Computed values

- hexagonal AlV3C2 (P63/mmc), N substitutional on C (N_C), 1 in every 16 substituted: DFT (LDA) (remark: doubtful: it includes the strain energy of another functional's geometry) substitutional energy -1.73 eV
- orthorhombic AlGaNP (Pmc21), S substitutional on N (S_N), 1 in every 8 substituted: r2SCAN+D4 substitutional energy 0.60 eV
- damiaoite (In2Pt), Na substitutional on Pt (Na_Pt), 1 in every 8 substituted: MACE-MPA-0 (machine-learned potential) substitutional energy 2.59 eV
- γ-Nb5Si3, Rh substitutional on Nb (Rh_Nb) (8-fold site), 1 in every 20 substituted: hybrid DFT (HSE06) substitutional energy 0.36 eV
- SrAu2Ga2 (Cmme), Al substituting for Ga (5-fold site), 1 in 12: PET-OMAD-S (machine-learned potential) substitutional energy -0.09 eV
- CrB-type ZrSi, Ga substitutional on Si (Ga_Si), 1 in every 12 substituted: optB88-vdW (remark: doubtful: it includes the strain energy of another functional's geometry) substitutional energy 0.25 eV
- monoclinic ordered Ge0.3125Si0.6875 (Cm), Pb substitutional on Si (Pb_Si) (site 11 of 11), 1 in every 22 substituted: r2SCAN+SOC substitutional energy 1.29 eV
- hexagonal Au2YMg (P63/mmc), Cd substitutional on Mg (Cd_Mg), 1 in every 8 substituted: mBEEF (remark: doubtful: it includes the strain energy of another functional's geometry) substitutional energy 0.57 eV
- Y4Rh3Pt (P4/mmm), Al substituting for Pt, 1 in 4: OFR2 (remark: doubtful: it includes the strain energy of another functional's geometry) substitutional energy 1.83 eV
- monoclinic Ga2S3 (Cc), Bi substituting for S (site 2 of 3), 1 in 18: DFT (r2SCAN) substitutional energy 2.28 eV
- orthorhombic ordered RuCl2.5Br0.5 (Amm2), Te substitutional on Cl (Te_Cl) (site 1 of 3), 1 in every 20 substituted: DFT (r2SCAN) (remark: doubtful: it includes the strain energy of another functional's geometry) substitutional energy 1.07 eV
- trigonal Zr3S4Se2 (P-3m1), Br substitutional on Se (Br_Se), 1 in every 14 substituted: rVV10 substitutional energy -0.58 eV